Calculated properties

crystal	space group	system	functional	result
Ir2Al8Si	C2/m	193Ir Mössbauer spectrum	DFT-r2SCAN	ΔE_Q(Ir) -1.23 mm/s; main component V_zz of the EFG tensor at Ir -7.52 ×10²¹ V/m²; η of the EFG at Ir 0.59
CuAuGa2	Imm2	197Au Mössbauer spectrum	DFT-r2SCAN	ΔE_Q(Au) -1.04 mm/s; main component V_zz of the EFG tensor at Au -9.29 ×10²¹ V/m²; η of the EFG at Au 0.58
V2Au	C2/m	197Au Mössbauer spectrum	DFT-r2SCAN	ΔE_Q(Au) 1.94 mm/s; main component V_zz of the EFG tensor at Au 17.5 ×10²¹ V/m²; η of the EFG at Au 0.53
CaPd2Au3	P6/mmm	197Au Mössbauer spectrum	DFT-r2SCAN	ΔE_Q(Au) 2.79 mm/s; main component V_zz of the EFG tensor at Au 22.8 ×10²¹ V/m²; η of the EFG at Au 0.99